DFT results

formula, symmetry, method, computed E_g^dir [eV]
trigonal CdSeTeZn, "P3m1, No. 156", HSEsol, 0.680